DFT results

Task: estimate the r²SCAN+rVV10 result for the reaction NH3(g) → NH2* + H* (dissociative adsorption; NH2 goes to the Ga atom and H to the N atom) at two bonded surface atoms (bare Ga and bare N) on −1.5% biaxially strained clean GaN(10-10) (1.28 nm² simulation cell) (remark: a state may be no true minimum).
Answer: interatomic distance of the newly created N-Ga bond in the reaction product 1.86 angstrom and interatomic distance of the newly created H-N bond in the reaction product 1.02 angstrom